With r2SCAN, we obtain for a (100)-oriented surface of ordered Hf<sub>0.4</sub>Zr<sub>0.6</sub>C [C2/m] (thickness t = 19.0 Å) a mean nearest-neighbour distance of 2.257 Å, a slab thickness d between the centres of the outermost atoms of 17.79 Å and a shortest interatomic contact of 2.136 Å.
Calculations on a (110) film of ScSbSe (about 11 Å thick (on the ordered crystal's own axes), with In for the outermost Sc) with PBEsol yield a mean nearest-neighbour distance of 2.741 Å, a height difference Δz between the highest and lowest atoms of 8.411 Å and a nearest-neighbour separation between a substitutional atom and the host film of 2.679 Å.
Calculations on a (100)-oriented surface of intermetallic Pd<sub>2</sub>Al [I4/mmm] (thickness t = 13.2 Å) with r2SCAN yield a mean nearest-neighbour distance of 2.517 Å, a slab thickness d between the centres of the outermost atoms of 11.59 Å and a shortest interatomic contact of 2.470 Å.
With HSE06, we obtain for the (11-20) surface of Zn2In2O5 [R3m] (6.9 Å film) a mean nearest-neighbour distance of 1.994 Å, a slab thickness d between the centres of the outermost atoms of 5.647 Å and a shortest interatomic contact of 1.895 Å.
With r2SCAN, we obtain for the (001) surface of AuAgSn2 [P21/m] (21.1 Å film) a mean nearest-neighbour distance of 2.831 Å, a slab thickness d between the centres of the outermost atoms of 20.32 Å and a shortest interatomic contact of 2.767 Å.
Calculations on a (11-20)-oriented surface of intermetallic Ru<sub>2</sub>CoAg [P3m1] (thickness t = 6.7 Å) with PBEsol yield a mean nearest-neighbour distance of 2.489 Å, a slab thickness d between the centres of the outermost atoms of 5.735 Å and a shortest interatomic contact of 2.311 Å.
With r2SCAN, we obtain for a (110)-oriented surface of intermetallic Sc<sub>5</sub>Al<sub>3</sub> [P4/mmm] (thickness t = 8.8 Å) a mean nearest-neighbour distance of 2.912 Å, a slab thickness d between the centres of the outermost atoms of 6.869 Å and a shortest interatomic contact of 2.884 Å.
Calculations on a (11-20)-oriented surface of ordered Cd<sub>0.5</sub>Hg<sub>0.5</sub>S<sub>0.25</sub>Se<sub>0.75</sub> [P3m1] (thickness t = 8.6 Å) with r2SCAN yield a mean nearest-neighbour distance of 2.567 Å, a slab thickness d between the centres of the outermost atoms of 6.973 Å and a shortest interatomic contact of 2.471 Å.
Calculations on a (10-10)-oriented surface of hexagonal Laves phase YRu<sub>2</sub> (thickness t = 13.5 Å) with r2SCAN yield a mean nearest-neighbour distance of 2.677 Å, a slab thickness d between the centres of the outermost atoms of 12.32 Å and a shortest interatomic contact of 2.413 Å.
With r2SCAN, we obtain for a (010)-oriented surface of intermetallic Nb<sub>5</sub>GaSn<sub>2</sub> [C2/c] (thickness t = 10.6 Å) a mean nearest-neighbour distance of 2.697 Å, a slab thickness d between the centres of the outermost atoms of 9.163 Å and a shortest interatomic contact of 2.577 Å.
With r2SCAN, we obtain for a (0001)-oriented surface of intermetallic Ti<sub>3</sub>Mo<sub>2</sub> [R-3m] (thickness t = 9.1 Å) a mean nearest-neighbour distance of 2.611 Å, a slab thickness d between the centres of the outermost atoms of 7.773 Å and a shortest interatomic contact of 2.542 Å.
With r2SCAN, we obtain for a (100)-oriented surface of ordered MgS<sub>0.2</sub>Te<sub>0.8</sub> [I-4m2] (thickness t = 9.0 Å) a mean nearest-neighbour distance of 2.645 Å, a slab thickness d between the centres of the outermost atoms of 7.939 Å and a shortest interatomic contact of 2.410 Å.
Calculations on a (11-20)-oriented surface of lithium terbium selenide LiTbSe<sub>2</sub> [R-3m] (thickness t = 8.1 Å) with PBEsol yield a mean nearest-neighbour distance of 2.618 Å, a slab thickness d between the centres of the outermost atoms of 6.208 Å and a shortest interatomic contact of 2.534 Å.
With r2SCAN, we obtain for the (10-10) surface of SrMgAu2Ga2 [P-3m1] (15.4 Å film) a mean nearest-neighbour distance of 2.731 Å, a slab thickness d between the centres of the outermost atoms of 14.36 Å and a shortest interatomic contact of 2.496 Å.
With HSE06, we obtain for the (101) surface of Cs2TeI4 [I4/mmm] (6.4 Å film) a mean nearest-neighbour distance of 3.240 Å, a slab thickness d between the centres of the outermost atoms of 3.361 Å and a shortest interatomic contact of 2.975 Å.
Calculations on a (100)-oriented surface of intermetallic Ta<sub>6</sub>Ru<sub>5</sub>Rh [C2/m] (thickness t = 12.5 Å) with r2SCAN yield a mean nearest-neighbour distance of 2.630 Å, a slab thickness d between the centres of the outermost atoms of 10.62 Å and a shortest interatomic contact of 2.568 Å.
Calculations on a (010)-oriented surface of Y<sub>6</sub>As<sub>5</sub>Bi [C2/m] (thickness t = 12.4 Å) with r2SCAN yield a mean nearest-neighbour distance of 2.851 Å, a slab thickness d between the centres of the outermost atoms of 10.53 Å and a shortest interatomic contact of 2.792 Å.
With r2SCAN, we obtain for a (11-20)-oriented surface of In<sub>2</sub>GaNSb<sub>2</sub> [P3m1] (thickness t = 6.2 Å) a mean nearest-neighbour distance of 2.401 Å, a slab thickness d between the centres of the outermost atoms of 5.239 Å and a shortest interatomic contact of 2.085 Å.
Calculations on a (101)-oriented surface of titanium iridium germanide Ti<sub>2</sub>IrGe<sub>2</sub> [P4/mnc] (thickness t = 9.6 Å) with r2SCAN yield a mean nearest-neighbour distance of 2.517 Å, a slab thickness d between the centres of the outermost atoms of 9.129 Å and a shortest interatomic contact of 2.469 Å.
With r2SCAN, we obtain for the (101) surface of Y2CoAl4Ge2 [I4/mmm] (8.0 Å film) a mean nearest-neighbour distance of 2.576 Å, a slab thickness d between the centres of the outermost atoms of 7.177 Å and a shortest interatomic contact of 2.339 Å.
Calculations on the (100) surface of AgSn5Sb4 [I4/mmm] (12.0 Å film) with r2SCAN yield a mean nearest-neighbour distance of 2.912 Å, a slab thickness d between the centres of the outermost atoms of 10.21 Å and a shortest interatomic contact of 2.763 Å.
Calculations on a (010)-oriented surface of BaPt<sub>2</sub>GeBi [P2<sub>1</sub>/m] (thickness t = 7.0 Å) with r2SCAN yield a mean nearest-neighbour distance of 2.696 Å, a slab thickness d between the centres of the outermost atoms of 5.237 Å and a shortest interatomic contact of 2.415 Å.
With r2SCAN, we obtain for the (110) surface of Mg2Cr2O7 [C2/m] (14.8 Å film) a mean nearest-neighbour distance of 1.744 Å, a slab thickness d between the centres of the outermost atoms of 14.27 Å and a shortest interatomic contact of 1.622 Å.
With r2SCAN, we obtain for a (110)-oriented surface of intermetallic Sr<sub>2</sub>AgBi [Fm-3m] (thickness t = 14.0 Å) a mean nearest-neighbour distance of 3.406 Å, a slab thickness d between the centres of the outermost atoms of 11.39 Å and a shortest interatomic contact of 3.344 Å.
Calculations on the (11-20) surface of BaPdCuGa [R3m] (4.4 Å film) with r2SCAN yield a mean nearest-neighbour distance of 2.636 Å, a slab thickness d between the centres of the outermost atoms of 2.494 Å and a shortest interatomic contact of 2.447 Å.
With r2SCAN, we obtain for the (0001) surface of Ta2Mo5 [R-3m] (12.8 Å film) a mean nearest-neighbour distance of 2.643 Å, a slab thickness d between the centres of the outermost atoms of 11.47 Å and a shortest interatomic contact of 2.494 Å.
With PBEsol, we obtain for a (100) film of Ag3Sn (about 9 Å thick ({11-20} on the underlying hexagonal axes), with Cu for the outermost Ag) a mean nearest-neighbour distance of 2.624 Å, a height difference Δz between the highest and lowest atoms of 7.487 Å and a nearest-neighbour separation between a substitutional atom and the host film of 2.490 Å.
With r2SCAN, we obtain for a (101)-oriented surface of intermetallic Hf<sub>4</sub>FePt [P4/mcc] (thickness t = 6.3 Å) a mean nearest-neighbour distance of 2.562 Å, a slab thickness d between the centres of the outermost atoms of 4.657 Å and a shortest interatomic contact of 2.448 Å.
Calculations on a (11-20)-oriented surface of Ta<sub>3</sub>TiC<sub>2</sub>Sn<sub>2</sub> [P3m1] (thickness t = 4.8 Å) with r2SCAN yield a mean nearest-neighbour distance of 2.285 Å, a slab thickness d between the centres of the outermost atoms of 4.045 Å and a shortest interatomic contact of 2.038 Å.
With r2SCAN, we obtain for a (110)-oriented surface of intermetallic Au<sub>4</sub>Cu [I4/mmm] (thickness t = 8.1 Å) a mean nearest-neighbour distance of 2.728 Å, a slab thickness d between the centres of the outermost atoms of 6.106 Å and a shortest interatomic contact of 2.619 Å.
With HSE06, we obtain for a (001)-oriented surface of strontium zinc chloride SrZnCl<sub>4</sub> [I4<sub>1</sub>/a] (thickness t = 3.6 Å) a mean nearest-neighbour distance of 2.405 Å, a slab thickness d between the centres of the outermost atoms of 2.319 Å and a shortest interatomic contact of 2.313 Å.
Calculations on a (100)-oriented surface of lanthanum palladium gallium germanide LaPd<sub>2</sub>GaGe [P4/nmm] (thickness t = 8.6 Å) with r2SCAN yield a mean nearest-neighbour distance of 2.623 Å, a slab thickness d between the centres of the outermost atoms of 6.647 Å and a shortest interatomic contact of 2.451 Å.